SrCaNBr [R-3m] | PET-OMAD-S+D3(BJ) (machine-learned potential) | V/N: 20.8 Å³ per atom
InBi3Ta4O16 [P1] | DFT-r2SCAN | heat of formation: -2.45 eV atom⁻¹
BeCd5Se2Te4 [P3m1] | PET-OMat-S (machine-learned potential) | single-crystal elastic constant C44: 14.02 GPa | VRH Poisson's ratio: 0.332 | isotropic aggregate V_P: 3.323 km/s | shear sound speed (polycrystalline): 1.668 km/s | Debye temperature Θ_D from the average sound velocity: 175.8 K
FeCo4Ni [P3m1] | DFT-PBEsol | lowest q = 0 optical phonon frequency ν_opt (minus sign if imaginary): 65.37 cm⁻¹
trigonal KLiZrF6 [P312] | r²SCAN+D3(BJ)-ATM | static dielectric constant: 5.8
trigonal Ir2Cd3 [P-3m1] | vdW-DF-C09 | V/N: 19.0 Å³ per atom
orthorhombic Hf2GaP [Cmcm] | DFT-r2SCAN | density of electronic states g(E) within roughly 0.2 eV on either side of the Fermi level: 0.356 states/eV per atom
MgZn2SeTe2 [Imm2], +4.5% shear strain between [100] and [010] | r²SCAN+D3(BJ)-ATM+SOC | elastic strain energy: 2.289 meV per atom | shearing stress: 0.590 GPa
orthorhombic ordered Ba0.5Sr0.5CoGaSn2 [Amm2] | rMS-RPBEl | density of electronic states g(E) within roughly 0.2 eV on either side of the Fermi level: 0.659 states/eV per atom
tetragonal ordered MgSn0.5Si0.5N2 [I-42m], -4.5% axial strain along [100] at fixed cross-section | DFT-PBEsol (remark: without LO-TO splitting) | highest phonon wavenumber at q = 0 (without LO–TO splitting): 825 cm⁻¹
trigonal HgZn2Te3 [P3m1] | DFT-PBEsol | V/N: 30.0 Å³ per atom
CsAuF6 [R-3m] | DFT-PBEsol | lowest q = 0 optical phonon frequency ν_opt (minus sign if imaginary): -28.15 cm⁻¹ | average high-frequency dielectric constant: 2.413 | directionally averaged long-wavelength refractive index: 1.554 | double refraction (n_e − n_o): 0.021
tetragonal Cu8PdPt [P4/m], in the Ir8PdPt lattice | DFT-r2SCAN | ⟨d_NN⟩: 2.699 angstrom | Cu-site bond length averaged over the 12 nearest neighbours: 2.727 angstrom
monoclinic CrAs2 (chromium diarsenide) [C2/m], +4.5% axial strain in the [001] direction | HSEsol | elastic strain energy: 24.88 meV per atom | σ (uniaxial, tension positive): 12.23 GPa
monoclinic ordered Cd0.2Hg0.6Zn0.2S0.2Te0.8 [Cm] | DFT-r2SCAN | maximum phonon frequency at Γ (simulation cell): 280.1 cm⁻¹ | excess enthalpy over a mechanical mixture of Cm Cd4ZnSTe4 and Cm Hg4ZnSTe4: -10.11 meV per atom
tetragonal ordered Sn0.875Ge0.125 [I-42m] | DFT-HSE06 | V/N: 26.3 Å³ per atom